Simulation summary

## GdMoB4 (Pbam)
r2SCAN results
elastic stiffness constant C11: 486 GPa
elastic stiffness constant C12: 74.9 GPa
elastic stiffness constant C13: 102 GPa
elastic stiffness constant C22: 481 GPa
elastic stiffness constant C23: 110 GPa
elastic stiffness constant C33: 412 GPa